Simulation summary

3C-SiC, N_C-v_C associate, 3C phase, 0 charge state, spin-1/2 state, near-Cs symmetry by DD-PBE0 on HSE06 geometries → integrated spin density summed over all C sites 0.36 electrons, integrated spin density summed over all N sites -0.01 electrons, integrated spin density summed over all Si sites 0.65 electrons